First-principles data

LDA gives PbRuO<sub>3</sub> (space group Imma, No. 74) a net magnetic moment of 0.17 μB/atom. PW91 predicts that ZrCu (space group P4/nmm) has a density of states within about 0.2 eV of the Fermi level of 0.592 states/eV per atom and a mean Fermi velocity of 4.720 10⁵ m/s. MACE-MPA-0 (machine-learned potential) gives Ni<sub>3</sub>PdSi<sub>4</sub> (space group Pm, No. 6) (+1.2% [010] uniaxial strain) an energy relative to the unstrained cell of 0.352 meV/atom and a uniaxial stress, positive in tension of 0.734 GPa. GW (G0W0@PBE) predicts that NaSb<sub>2</sub>NbO<sub>6</sub> (space group P4mm, No. 99) (at a pressure of 4 GPa) has a calculated smallest direct gap of 1.862 eV. PW91 predicts that Pd<sub>3</sub>AuSn<sub>2</sub> (space group P-3m1, No. 164) (-2% [1-100] uniaxial strain) has a calculated band gap of 0.00 eV. LDA gives Ca2InN (space group Cmcm) a formation energy of -1.10 eV/atom. Experimentally, MgO (Fm-3m) has a melting point of 2900 °C (ceramic, approximate). r²SCAN predicts that magnesium oxide has a melting point of 3125 K. r2SCAN+D3(BJ) predicts that orthorhombic SiSe2 (space group Ibam) (+0.5% biaxial strain in the (100) plane) has a longest distance from Si to its first shell of neighbours of 2.282 Å and a strain normal to the (100) plane of -0.338 %.